DFT results

pristine GaN(10-10), ordered monolayer of the thiol C11H24OS (R-SH → RS* + H*, R = 11-hydroxyundecyl, H* on a surface anion), 2.43 molecules per nm², 2 per cell / rev-vdW-DF2 (remark: this kind of calculation missed its lab check) / z_max(molecules) − z_max(uncoated surface), excluding H atoms 9.0 Å
bilayer of GaSe-type Ga2SSe (S-Ga-Ga-Se from the bottom) on HfS2 in AbC BaaB stacking, sites lettered from the bottom, anions in capitals, strained to a common lattice / optB86b-vdW (remark: not checked against measurements; sensitive to the choice of valence shells) / energy relative to AbC AccA stacking 9.88 meV per unit cell / spacing of the atomic planes bounding the van der Waals gap 3.098 Å
3C-silicon carbide (F-43m), W incorporated on the Si sublattice (W(Si)), neutral, 2 unpaired electrons, 1e20 defects/cm³ / r2SCAN + T-matrix and Boltzmann transport (remark: this method missed its lab check; leaves out scattering by the defect's spin or reorientation) / lattice thermal conductivity at 300 K with a boundary scattering length of 20 nm 30.8 W/mK / lattice thermal conductivity at 300 K with a boundary scattering length of 100 nm 69.1 W/mK / lattice thermal conductivity at 300 K with a boundary scattering length of 1000 nm 108 W/mK
reaction Mo(PhEt)2* → Mo(PhEt)* + PhEt* on Mo(321) precovered with 5.4 CO per nm², 1.67 nm² cell, PhEt: ethylbenzene / harmonic transition-state theory on optB88-vdW//rev-vdW-DF2 (remark: the same calculation in rev-vdW-DF2 missed its lab check on clean surfaces' barriers; an adsorbate's ring lies on the surface, and has nearly left its metal; may be too fast, as any rise to the separated fragments isn't counted) / log10(k_1/s⁻¹), forward step, T = 200 °C 8.7 / log10(k_1/s⁻¹), forward step, T = 300 °C 9.4 / log10(k_1/s⁻¹), forward step, T = 400 °C 10.0
HfZrO4 (Pc), C on O's site next to Sr on Hf's site, polar orthorhombic phase, Hf and Zr in alternate (001) planes, charge -1, at a 3-fold site of O, C1 symmetry, local vibrational mode: the highest of 2, mainly a stretch of O-C / r2SCAN meta-GGA (remark: its lab check passed, but had no case like this) / harmonic isotopic shift Δν relative to ¹²C on ¹³C labeling of the defect's C atom -19.5 cm-1 / harmonic wavenumber shift Δν for ¹⁸O-for-¹⁶O substitution at one oxygen atom 1.47 Å from the defect's carbon -19.2 cm-1
α-cristobalite SiO2(101) with 4.9 single silanols per nm², band of the skeletal bend at CH bonded to two C (the lower in wavenumber of 2 such; one mode per cell) at the reacting site after the step O-H* + SiPh(OMe)3 → O-SiPh(OMe)2* + MeOH, 1.6 nm² cell / rev-vdW-DF2 (remark: not checked against measurements; the product may have lower forms) / surface-normal component of the infrared intensity per cell 0.4 km/mol
ruthenium monosilicide (RuSi) (Pm-3m), K incorporated on the Si sublattice (K(Si)), rich limits set by the pure elements or spontaneous vacancies, ignoring other compounds / optB86b-vdW on r2SCAN geometries (remark: not checked against measurements; may not be converged with the cell's size) / solution energy of K under Ru-rich conditions, relative to bulk K 3.79 eV / solution energy of K under Si-rich conditions, relative to bulk K 4.39 eV
Ir(111) with a (2×2) O adlayer at quarter-monolayer coverage in fcc hollows, band of the Ru-O stretch of O bonded to two Ir and Ru (one mode per cell) at the reacting site after the step RuCp2 → Ru(C5H5)* + C5H5*, 1.0 nm² cell / DFT (PBEsol) (remark: the product may have lower forms) / average bond length for the stretching mode 1.977 Å
F-covered AlN(0001) (3 F per 4 topmost Al), C atom (bonded to 3 H and Ga, and to Al of the surface; C-Ga 2.00 Å, C-surface Al 2.13 Å) of intact adsorbed GaMe3, coverage 1.00 per nm² / r2SCAN on r2SCAN+rVV10 geometries (remark: the slab has an unscreened polarization field; at best metastable, as a reacted form is lower; a bond of the surface opens) / ground-state Bader charge of C -0.91 e / Bader charge of C with the core hole (hole charge included) -1.48 e / change in adsorbate Bader electron population from the ground state to the core-hole state (overestimates electron transfer) 0.17
gas-phase protolysis Ti(N(CH3)2)3Cp + N2H4 → Ti(N(CH3)2)2(NH2NH)Cp + HN(CH3)2 / ωB97M-V//ωB97X-D3(BJ) / Eckart κ(T) for the highest transition state at T = 100 °C 2.7 / Eckart κ(T) for the highest transition state at T = 200 °C 1.8 / Eckart κ(T) for the highest transition state at T = 300 °C 1.5 / Eckart κ(T) for the highest transition state at T = 400 °C 1.3
diffusion of the interstitial H along the coincidence interface of Si-terminated NiSi2(111) with N-terminated TiN(111), matched at 7:12 surface cells, rotated by 10.9°, TiN strained by -2.8% and -2.8% / DFT (PBEsol) (remark: the same calculation in r2SCAN missed its lab check; an idealized interface) / migration activation energy E_a,m parallel to [-101] 0.88 eV / migration activation energy E_a,m parallel to [1-21] 0.88 eV / lowest-direction migration energy relative to bulk 0.48 eV / migration barrier in the easiest direction minus the bulk's, plus the segregation energy -1.16 eV
surface-fluorinated monoclinic ZrO2(-111) (F coverage: 18.0 atoms/nm²), ligand transfer F* + Ga(CH3)3 → CH3* + GaF(CH3)2, which hands CH3 to a top Zr atom (originally bonded to 5 F and 3 O), 1.33 nm² cell / transition-state theory on r2SCAN+rVV10 (remark: this method missed its lab check on barriers; a lower path may exist; the products lie above the transition state; the starting site has a lower form; the surface is metastable, as it has a lower form) / log10(rate/s⁻¹) per free site, from the gas at 1 Torr and 150 °C -2.1 / log10(rate/s⁻¹) per free site, from the gas at 1 Torr and 250 °C -1.8 / log10(rate/s⁻¹) per free site, from the gas at 1 Torr and 350 °C -1.5 / log10 of the unimolecular rate constant in s⁻¹ at 150 °C, adsorbed state to transition state 3.9 / log10 of the unimolecular rate constant in s⁻¹ at 250 °C, adsorbed state to transition state 5.3 / log10 of the unimolecular rate constant in s⁻¹ at 350 °C, adsorbed state to transition state 6.3
Ge(111), with one H on each top Ge atom, after adsorbing 3.2 HCl per nm², 1.25 nm² cell / r2SCAN+rVV10 (remark: a rebuilt layer, which a real surface needn't reach; from a provisional projection) / mean H-Ge ICOHP for added hydrogen bonded to 1 Ge -6.09 eV / mean BO(H–Ge) by ICOBI, added H bonded to 1 Ge 0.93
N_O near the a-Al2O3/a-In3GaZn2O8 interface, 6.9 Å into the amorphous In3GaZn2O8 from interface 1, at a site bonded to 1 Ga + 1 In + 2 Zn, Fermi level at the VBM of amorphous In3GaZn2O8, against N2 molecules and O2 molecules / HISS (remark: one site in one model; includes a wider rearrangement of the stack; not converged with the cell's size; not checked against measurements) / ΔE_f, charge state +5 -6.67 eV / ΔE_f, charge state +3 -2.60 eV / ΔE_f, charge state +2 -0.31 eV / ΔE_f, charge state +1 2.31 eV
non-crystalline In–Ga–Zn oxide with [In]:[Ga]:[Zn] = 1:3:2, Zn atom (neighbours O at 1.90, 1.95 and 2.09 Å; nearest metal Zn at 2.82 Å; 1.38 Å from the defect) at an O vacancy with one H 3.6 Å away (charge 0; as H on metal; the missing O was bonded to 1 Ga and 3 Zn; the metals nearest to the vacant site are Zn at 1.4 Å, Ga at 1.8 Å, Ga at 3.2 Å, Zn at 3.4 Å and Ga at 3.6 Å) / LAK on r2SCAN geometries (remark: a learned potential made the glass; this form is never the stable one in HSE06) / s-channel spin population in the atom's projector augmented-wave sphere 0.031 electrons / p-orbital spin population in the atom's PAW sphere 0.035 electrons / n_d↑ − n_d↓ in the atom's PAW sphere 0.011 electrons
chlorinated α-Al2O3(0001) (terminal Cl: 5.1 nm⁻², bridging OH: 5.1 nm⁻²), etch step *AlCl + HF(g) → *AlCl-F + H (on 1 O) (HF splitting its H-F bond), 1.37 nm² cell / transition-state theory on rev-vdW-DF2//r2SCAN+rVV10 (remark: not checked against measurements; the saddle may be that of another motion) / log10(r/s⁻¹) for barrier crossing per vacant site from the gas at 1 Torr and 25 °C 4.6 / log10(r/s⁻¹) for barrier crossing per vacant site from the gas at 1 Torr and 250 °C 3.6 / log10(r/s⁻¹) for barrier crossing per vacant site from the gas at 1 Torr and 600 °C 3.1 / common logarithm of the rate coefficient in s⁻¹ for crossing the barrier from the adsorbed state at 25 °C 7.7 / common logarithm of the rate coefficient in s⁻¹ for crossing the barrier from the adsorbed state at 250 °C 9.8 / common logarithm of the rate coefficient in s⁻¹ for crossing the barrier from the adsorbed state at 600 °C 10.8